First-principles data

crystal & space group & theory & heat of formation [eV per atom] \\
\hline
C$_{15}$H$_{15}$F$_3$N$_4$O$_2$ & No. 2 & r2SCAN+rVV10 & -0.3 \\
MgZr$_4$S$_8$ & No. 12 & r2SCAN & -1.8 \\
NiRh$_3$Pt$_4$ & No. 12 & r2SCAN & 0.0 \\
RaCe2S3 & P-3m1 & r2SCAN+rVV10 & -2.3 \\
V12GaGe3 & Pmmm & r2SCAN & -0.3 \\
TlAgMoCl6 & P21 & r2SCAN+U+rVV10 & -1.0 \\
Ag$_7$MgF$_{12}$ & No. 148 & r2SCAN & -1.5 \\
SrAlF$_6$ & No. 166 & r2SCAN & -3.5 \\